{"compound": "InAlAsBi", "space_group": "#115", "method": "PBEsol", "K0 [GPa]": 49}
{"compound": "Co2Fe3Zr", "space_group": "#44", "method": "EAM (force field)", "K0 [GPa]": 200}